First-principles data

According to HSE06+D3(BJ), GeBiTe2Se (C2) (remark: doubtful: it includes the strain energy of another functional's geometry) has a GeBiTe3–GeBiSe3 mixing energy (P-31m endmembers as reference) of 9.218 meV/atom.